MgMnSi in P4/nmm
functional: rVV10
mean density of states in a window of roughly ±0.2 eV centred on E_F: 0.554 states/eV per atom
spin polarisation of the electronic states near the Fermi level: -9.08 %
maximum local spin moment: 1.837 Bohr magnetons

intermetallic AgCu in P4/mmm, no. 123
functional: WC
mean density of states in a window of roughly ±0.2 eV centred on E_F: 0.287 states/eV per atom
average electron speed at the Fermi level: 9.976 10⁵ m/s

nickel ditelluride in P6₃/mmc, no. 194
functional: r2SCAN
mean density of states in a window of roughly ±0.2 eV centred on E_F: 0.530 states/eV per atom

intermetallic Sr₄Pd₃Sn in Pmm2, no. 25
functional: PBEsol
mean density of states in a window of roughly ±0.2 eV centred on E_F: 0.578 states/eV per atom

Sn2GePb in P-6m2
functional: TPSS
mean density of states in a window of roughly ±0.2 eV centred on E_F: 0.172 states/eV per atom

Cr in Pm-3n
functional: r2SCAN
mean density of states in a window of roughly ±0.2 eV centred on E_F: 0.555 states/eV per atom

intermetallic TiNiAl₄ in F222, no. 22
functional: HSEsol+SOC
mean density of states in a window of roughly ±0.2 eV centred on E_F: 0.430 states/eV per atom

barium iridium oxide Ba₂IrO₄ in I4/mmm, no. 139, on the lattice of Sr2IrO4
functional: LDA
mean density of states in a window of roughly ±0.2 eV centred on E_F: 0.425 states/eV per atom

VNi7 in P-6m2
functional: PBEsol
mean density of states in a window of roughly ±0.2 eV centred on E_F: 1.568 states/eV per atom
Voigt–Reuss–Hill shear modulus: 92.02 GPa
E_VRH: 244.6 GPa
elastic stiffness constant C11: 378.4 GPa
elastic stiffness constant C12: 183.5 GPa
elastic stiffness constant C13: 148.6 GPa

hafnium sulfide Hf₅S₄ in I4/m, no. 87
functional: vdW-DF2
remark: doubtful
mean density of states in a window of roughly ±0.2 eV centred on E_F: 0.464 states/eV per atom

LiOsSb₂O₆ in R3, no. 146, on the lattice of LiOsBi2O6
functional: PBEsol
mean density of states in a window of roughly ±0.2 eV centred on E_F: 0.544 states/eV per atom

intermetallic CoPd₂ in I4/mmm, no. 139
functional: PBEsol
mean density of states in a window of roughly ±0.2 eV centred on E_F: 0.961 states/eV per atom
average electron speed at the Fermi level: 3.785 10⁵ m/s
spin polarisation of the electronic states near the Fermi level: -66.96 %
Voigt–Reuss–Hill shear modulus: 90.17 GPa
E_VRH: 236.3 GPa
elastic stiffness constant C11: 355.5 GPa